When Sr10InRu4O20 (space group I4/m) is calculated with r2SCAN, the on-site magnetic moment m_Ru is 1.19 μ_B.
When MgZr2Co2 (space group Immm) is calculated with r2SCAN, the net spin moment is 0.0 μB/atom.
We ran r²SCAN+U on NH4VP2O7 (space group P2_1/c) and found that its incompressibility is 58 GPa.
We ran r2SCAN on La2Pt4AgSn3 (space group P-4m2) and found that its mass density is 11.3 g/cc.
When HfRuRhGe (space group I-4m2) is calculated with r2SCAN, the calculated VBM–CBM gap is 0.0 eV.
When BaFe2Al3 (space group Cmcm) is calculated with r2SCAN, the cell volume per atom is 20 Å³/atom.
We ran r²SCAN shifted to the HSE06 gap on BaSrTiO4 (space group I4mm) and found that its energy at which direct absorption first reaches 1 per micrometre is 4.39 eV, its calculated excess of the optical onset over the energy gap is 0.95 eV, its energy at which direct absorption first reaches 10 per micrometre is 4.54 eV, its direct absorption coefficient at 589 nm is 0.00 per μm and its ideal solar conversion efficiency of a 0.5 micron thick PV cell without phonon-assisted absorption is 0.4 %.
We ran r2SCAN on ScTi2GaN (space group P4/mmm) and found that its electric field gradient (EFG) V_zz at scandium nuclei is -6.11 ×10²¹ V/m², its η_Q(Sc) is 0.02, its Sc NQCC (absolute value) is 32.5 MHz, its highest pure quadrupole resonance frequency of scandium is 6.96 MHz, its electric field gradient (EFG) V_zz at titanium nuclei is -10.6 ×10²¹ V/m² and its η_Q(Ti) is 0.28.
We ran r²SCAN+U on Ce4ThO9 (space group I-4) and found that its E_f is -3.9 eV per atom.
We ran r2SCAN on Sr2MgZn7 (space group P-4m2) and found that its calculated VBM–CBM gap is 0.0 eV.
We ran r2SCAN on La2Pt6ZnP (space group Pmmn) and found that its unscreened plasma energy of the conduction electrons is 3.06 eV, its minimum unscreened ħω_p over polarizations is 2.81 eV, its lowest plasmon energy ħω_pl is 11.65 eV, its total solar absorptance of an opaque surface is 43 %, its visible transmittance T_vis at a film thickness of 10 nm is 25 % and its energy width ΔE of the hyperbolic window is 0.00 eV.
When Y2Rh2Al (space group C2/c) is calculated with r2SCAN, the single-crystal elastic constant C46 is 5.2 GPa.
We ran r²SCAN+rVV10 on Ba6Pt2P (space group C2/m) and found that its cell volume per atom is 46 Å³/atom.
We ran r2SCAN on Hf3IrSi3 (space group C2/m) and found that its ρ × λ (worst axis) is 27.9 ×10⁻¹⁶ Ω m².
We ran r²SCAN+rVV10 on CsThBS4 (space group P21/m) and found that its b-axis hole mass m_h,b is 0.42 m_0 and its m_h* along a is 3.8 m_0.
We ran r2SCAN on Co2NiCu (space group P4mm) and found that its ρ × λ (worst axis) is 9.62 ×10⁻¹⁶ Ω m² and its transport spin polarization P_t is 56 %.
We ran r2SCAN on MnNi5 (space group Cmmm) and found that its single-crystal elastic constant C11 is 274 GPa, its single-crystal elastic constant C12 is 158 GPa, its single-crystal elastic constant C13 is 158 GPa, its single-crystal elastic constant C22 is 273 GPa, its single-crystal elastic constant C23 is 157 GPa and its single-crystal elastic constant C33 is 278 GPa.
We ran r²SCAN+rVV10 shifted to the HSE06 gap on (NH4)2HPO3·H2O (space group P2_1/c) and found that its n_∞ is 1.49, its ion-clamped dielectric constant is 2.22, its refractive index at 589 nm is 1.50, its long-wavelength refractive-index anisotropy is 0.014, its Δn(589 nm) is 0.015 and its Abbe number V_d is 72.
We ran r²SCAN+rVV10 shifted to the HSE06 gap on C4H3N5 (space group P2_1/c) and found that its n_∞ is 1.84, its ion-clamped dielectric constant is 3.38, its refractive index at 589 nm is 1.89, its long-wavelength refractive-index anisotropy is 0.468, its Δn(589 nm) is 0.517 and its Abbe number V_d is 21.
We ran r2SCAN on La3Mn2N6 (space group I4/mmm) (remark: metallic, and in good metals electrons carry most of the heat) and found that its bulk modulus divided by modulus of rigidity is 2.06, its compressional wave velocity is 6.25 km s⁻¹, its S-wave velocity V_S is 3.39 km s⁻¹, its mean sound velocity v_m is 3.78 km s⁻¹, its θ_D is 471 K and its amorphous limit of the lattice thermal conductivity is 1.3 W m⁻¹ K⁻¹.
We ran HSE06 on Li4Mn5O10 (space group P-1) and found that its size of the largest magnetic moment inside any manganese atomic sphere is 3.29 μ_B.
When FrLiMgPo2 (space group I-4m2) is calculated with r²SCAN+rVV10, the conduction-band density-of-states effective mass is 0.15 m_0, the effective conduction band density of states (300 K) is 1.4e+18 per cm³, the CB1–CB2 separation is 1.13 eV, the hole effective mass is 1.5 m_0, the m_h* (DOS) is 4.5 m_0 and the valence-band effective DOS at room temperature is 2.4e+20 per cm³.
When Sr2CoRh2 (space group Immm) is calculated with r2SCAN, the electric field gradient (EFG) V_zz at strontium nuclei is -7.39 ×10²¹ V/m², the η_Q(Sr) is 0.58, the Sr NQCC (absolute value) is 54.5 MHz, the highest pure quadrupole resonance frequency of strontium is 8.83 MHz, the electric field gradient (EFG) V_zz at cobalt nuclei is -0.64 ×10²¹ V/m² and the η_Q(Co) is 0.83.
We ran r2SCAN on Bi2CdIrO8 (space group Cmmm) and found that its unsigned on-site spin magnetic moment (Ir, w/ SOC) is 0.52 μ_B.